Computed values

Task: estimate the r2SCAN+U result for lithium chromium titanium oxide (LiCrTiO₄) (Pmc2₁) (element: Li).
Answer: energy relative to competing phases after complete removal of lithium 107 meV/atom

Task: estimate the r2SCAN+U result for Li₂Co₂(PO₄)(P₂O₇) (P1) (element: Li).
Answer: energy relative to competing phases after complete removal of lithium 94 meV/atom

Q: What does r2SCAN+U give for LiZnFeF₆ (P4̄2₁m) (element: Li)?
A: The energy relative to competing phases after complete removal of lithium is 71 meV/atom.

Q: What does r2SCAN meta-GGA give for LiCaNiF₆ (C2/c) (element: Li)?
A: The energy relative to competing phases after complete removal of lithium is 7 meV/atom.

Q: What does r2SCAN meta-GGA give for LiRhGeO₄ (Imma) (element: Li)?
A: The energy relative to competing phases after complete removal of lithium is 213 meV/atom.

Task: estimate the r2SCAN+U result for Li₂Mn₃F₁₂ (R3̄) (element: Li).
Answer: energy relative to competing phases after complete removal of lithium 20 meV/atom

Q: What does r2SCAN+U give for LiMn(CO₃)₂ (P2/c) (element: Li)?
A: The energy relative to competing phases after complete removal of lithium is 155 meV/atom.

Q: What does r2SCAN+U give for Li4Co3O2(PO4)2 (C2) (element: Li)?
A: The energy relative to competing phases after complete removal of lithium is 151 meV/atom.